## formation of PtCl3⁺ by gas-phase elimination of atomic Cl from the rearranged molecular ion PtCl4⁺
ωB97M-V//ωB97X-D3(BJ) results
remark: not checked against measurements; a ground state's spin is unsure
0 K dissociation energy: 1.47 eV